Calculations on a thin (11-20)-oriented layer of InSc2S (with a thickness of about 9 Å, orientation given in the ordered crystal's own axes) with HSE06 yield a calculated band gap of 0.0 eV.
Calculations on a neutral Pd vacancy in PdTa2Se6 (C2/m) (45-site supercell) with HSE12s yield a density of states within about 0.4 eV of the Fermi level of 0.197 states/eV per atom.
With PET-OMAD-S (machine-learned potential), we obtain for a neutral Pd vacancy in PdLa3Ge3 (Imm2) (relative to the pure elements, supercell of 35 atoms) a formation energy of 1.7 eV.
With PBEsol, we obtain for a Sn substitutional on Ga in SC16 GaAs (1 of 32 replaced) (remark: doubtful) a substitution energy of 0.6 eV.
With PET-MAD-S 1.6 (machine-learned potential), we obtain for the (110) face of SnInAg (F-43m) (film 4.7 angstroms in thickness) a surface energy of 0.6 J/m2.
With MACE-MPA-0 (machine-learned potential), we obtain for CoAg3Ti3Al (C222) (remark: doubtful: it relaxed to a cell whose proportions differ from the given one's by over 8%) a bulk modulus of 128 GPa.
With HSEsol, we obtain for the (100) surface of Ag7Al (I4/mmm) (6.1 Å film) a density of states within about 0.2 eV of the Fermi level of 0.263 states/eV per atom.
With PBEsol, we obtain for Ga2Ti2Y (I4/mmm) a density of states within about 0.2 eV of the Fermi level of 1.054 states/eV per atom, a spin polarisation near the Fermi level of -5.96 %, a shear modulus (Hill average) of 46.78 GPa, a Young's modulus (Hill average) of 120.6 GPa, an elastic constant C11 of 117.2 GPa and an elastic constant C12 of 84.34 GPa.
Calculations on AuFrCl3 (I4/mmm) with r2SCAN+D3(BJ)-ATM yield a calculated widest gap near the Fermi level of 1.820 eV and a calculated gap between filled and empty levels of 0.972 eV.
Calculations on a neutral Fe vacancy (site 2 of 2) in MnFe6Ga (P-6m2) (24-atom cell) with PBEsol (remark: doubtful) yield a density of states within about 0.4 eV of the Fermi level of 1.054 states/eV per atom, a spin polarisation near the Fermi level of -6.63 %, a net spin moment of the cell of 16.87 μB and a largest spin moment on one atom of 2.711 μB.
Calculations on SnHf3O8 (P-43m) with AM05 yield a volume of 11 Å³/atom.
Calculations on InAlCdO4 (Imma) with MACE-MPA-0 (machine-learned potential) yield a formation energy of -2.1 eV/atom.
Calculations on a 2D form of ordered ScOCl0.5Br0.5 (Pmm2) (1-layer) with N12 (remark: doubtful) yield an electron affinity of 4.2 eV.
With r2SCAN+D3(BJ), we obtain for ordered ZnSe0.75Te0.25 (Pmm2) a lattice constant a of 4.109 Å, a lattice constant b of 8.204 Å and a lattice constant c of 5.599 Å.
Calculations on the (0001) face of C40 NbGe2 (film 9.0 angstroms in thickness) with r2SCAN yield a mean distance to the nearest neighbour of 2.611 Å, a distance between the film's outermost nuclei of 7.060 Å and a shortest distance between two atoms of 2.575 Å.
Calculations on K5CuBi2 (R-3m) with r2SCAN yield a formation energy of -0.4 eV/atom.